Within DFT (PBEsol), tetragonal Fe3Ta2Zr (space group P4/mmm) (+2.4% biaxial strain in the (001) plane, other dimensions held) (remark: doubtful) is found to have a ΔE vs. the undeformed cell of 23.15 meV per atom.